First-principles data

Calculations on PbGe4SiN8 [R3m] with PET-OMat-S (machine-learned potential) yield a lowest q = 0 optical phonon frequency ν_opt (minus sign if imaginary) of 86.43 cm^-1, an isotropic average of the lattice thermal conductivity tensor at room temperature of 8.832 W/(m·K), a lattice thermal conductivity κ⊥ (normal to c) at room temperature of 7.413 W/(m·K), a c-axis component of the lattice thermal conductivity tensor at room temperature of 11.67 W/(m·K) and a Tr(κL)/3 at room temperature with zero isotopic mass variance of 9.010 W/(m·K).

Calculations on RuNi2Ag [R-3m] with PBEsol yield an electronic density of states near the Fermi level (within about 0.2 eV) of 1.180 states/eV per atom, an average Fermi velocity of 3.096 10⁵ m/s, a Voigt–Reuss–Hill shear modulus of 88.11 GPa, an E_VRH of 231.6 GPa, a C11 of 375.4 GPa and a C12 of 150.8 GPa.

With rVV10, we obtain for Sc2H2IBr3 [P3m1] (remark: without LO-TO splitting) a top zone-centre optical mode of 949 cm^-1.

Calculations on MgNi5 [Cmmm] with PBEsol yield a compression modulus of 173 GPa.

With HSE06, we obtain for BeHg4S3Te2 [R3m] a formation enthalpy of -0.26 eV per atom.

With r2SCAN, we obtain for MgSc2Pt2 [Immm] an average volume per atom of 18.8 Å³/atom.

Calculations on Ca3Ti2O7 [I4/mmm] with r2SCAN yield an average volume per atom of 12.0 Å³/atom.

With HSE06, we obtain for Ga3NAs2 [I-4m2] a computed smallest direct gap of 0.265 eV.